With HSE06 hybrid DFT, we obtain for the (11-20) surface of Ir2BiO6 [P-31m] (5.3 Å film) (remark: not the ground state; doubtful: it includes the strain energy of another functional's geometry) an E_surf of 1.11 J/m².
With r2SCAN meta-GGA, we obtain for the (0001) surface of AmCl3 [P63/m] (4.1 Å film) an ionisation energy of 6.54 eV.
With DFT (PBEsol), we obtain for the (010) surface of YO2 [C2/m] (7.4 Å film) an ionisation energy of 4.15 eV.
With DFT (PBEsol), we obtain for a (1 0 0)-oriented surface of InIr [No. 12] (12.0 Å thick) an E_surf of 1.68 J/m².
With DFT-LDA, we obtain for Co2Fe7 [No. 164] an average DOS within approximately ±0.2 eV of the Fermi level of 0.863 states/eV per atom, a spin polarisation in the vicinity of the Fermi level of 8.04 % and a largest atomic spin magnetic moment of 2.435 μB.
Calculations on Mg5CdHg2Se8 [Cm] with HSE06 hybrid DFT yield a volume per atom of 27.5 Å^3/atom.
With DFT (PBEsol), we obtain for a (10-10)-oriented surface of PdPt2Zn3Zr3 [No. 189] (18.6 Å thick) a workfunction of 4.09 eV.
Calculations on a (101) film of V6Ga2C (about 9 Å thick (on the ordered crystal's own axes), with Ta for the outermost V) with GAM yield a workfunction of 3.85 eV.
Calculations on a neutral molybdenum vacancy (V(Mo)) (next to 5 S and 1 Te) in a sheet of Mo3S5Te (27-atom supercell) with r2SCAN meta-GGA (remark: doubtful) yield a workfunction of 5.06 eV.
Calculations on aluminum-site cadmium (Cd(Al)) (site 3 of 4) in Al9TaTi2 [No. 2] (substituted fraction x = 1/18) with r2SCAN-L yield an average DOS within approximately ±0.4 eV of the Fermi level of 0.405 states/eV per atom.
With DFT (PBEsol), we obtain for a (1 0 0)-oriented surface of CeKSe4 [No. 125] (12.5 Å thick) a workfunction of 3.90 eV.
With BLYP+D3(BJ), we obtain for a (1 0 0)-oriented surface of NaORb [No. 129] (6.1 Å thick) a conduction band minimum below the vacuum level of 0.61 eV.